Simulation summary

crystal; symmetry; theory; elastic Debye temperature [K]
Co6Ni5; #2; MACE-MPA-0 (machine-learned potential); 534.5
Zn2Ge2P3Sb; C2; r2SCAN; 376.6